{"formula": "gas-phase dissociative electron attachment e⁻ + AuCl(CNMe) → Au(CNMe) + Cl⁻", "case": "CNMe: methyl isocyanide", "xc": "PBE0-D3(BJ)//ωB97X-D3(BJ)", "remark": "not checked against measurements", "thermochemical threshold E_th(0 K) [eV]": 1.28}
{"formula": "reaction Ni(PF3)2(g) + e⁻ → Ni(PF3)⁺(g) + PF3⁻(g) + e⁻", "xc": "r²SCAN-D4//ωB97X-D3(BJ)", "remark": "not checked against measurements; the double hybrid and the other functionals disagree", "thermochemical threshold E_th(0 K) [eV]": 9.78}